{"formula": "orthorhombic ordered NaMg2In0.8Ga0.2Te4", "sg": "Pmn2_1, orthorhombic", "case": "(010)-oriented surface", "xc": "r2SCAN+rVV10", "ionization potential [eV]": 5.47}
{"formula": "tetragonal In4PdRh3", "sg": "I4/mmm, tetragonal", "xc": "r2SCAN+rVV10", "crystal density [g/cm^3]": 11.01, "cohesive energy per atom [eV/atom]": 4.60, "total density of states (TDOS) at E_F [per eV per atom]": 0.335}
{"formula": "monoclinic Au3K3Br8", "sg": "C2/c, monoclinic", "case": "calcium substitutional on potassium (CaK)", "xc": "the study of a defect (r2SCAN+rVV10, against HSE06's band edges, with one trapped carrier's self-interaction removed)", "E_form (mid-gap Fermi level, growth conditions favoring the defect) [eV]": 1.11}
{"formula": "trigonal GeAs4Te7", "sg": "P-3m1, trigonal", "xc": "r2SCAN+rVV10", "bulk modulus [GPa]": 38}
{"formula": "rhombohedral GaRhBa2", "sg": "R3m, rhombohedral", "case": "(0001)-oriented surface", "xc": "RPBE", "ΔE_H (RPBE) [eV]": -0.35, "E_ads of CH3 (RPBE) [eV]": 0.46, "ΔE(*H) − ΔE(*CH3) (GGA-RPBE) [eV]": -0.81}
{"formula": "rhombohedral Ni15Sc6Si7", "sg": "R3m, rhombohedral", "xc": "r2SCAN", "volume per atom [Å^3/atom]": 13.0}
{"formula": "cubic PtIr6Mg4As6", "sg": "Im-3m, cubic", "case": "(111)-oriented surface", "xc": "r2SCAN", "surface energy γ [J/m^2]": 1.00}
{"formula": "monoclinic SnBeZnGeN4", "sg": "Pc, monoclinic", "xc": "r2SCAN", "crystal density [g/cm^3]": 5.97, "ΔE vs. competing phases [meV atom⁻¹]": 26, "cohesive energy per atom [eV/atom]": 4.32}